Computed values

r2SCAN meta-GGA gives scandium palladium silicide (ScPdSi2) (space group Cmcm) an optical reflectivity R at 450 nm of 49 %, an optical reflectivity R at 550 nm of 49 %, an optical reflectivity R at 633 nm of 52 % and an optical reflectivity R at 650 nm of 53 %.

r2SCAN meta-GGA gives intermetallic VRh6Pd (space group P4/mmm) an optical reflectivity R at 450 nm of 76 %, an optical reflectivity R at 550 nm of 78 %, an optical reflectivity R at 633 nm of 77 % and an optical reflectivity R at 650 nm of 77 %.

r2SCAN meta-GGA gives ZrSiSb2 (space group Pm) an optical reflectivity R at 450 nm of 54 %, an optical reflectivity R at 550 nm of 55 %, an optical reflectivity R at 633 nm of 58 % and an optical reflectivity R at 650 nm of 58 %.

r2SCAN meta-GGA predicts that intermetallic Sc4Ru2Cu (space group R-3m) has an optical reflectivity R at 450 nm of 50 %, an optical reflectivity R at 550 nm of 55 %, an optical reflectivity R at 633 nm of 60 % and an optical reflectivity R at 650 nm of 60 %.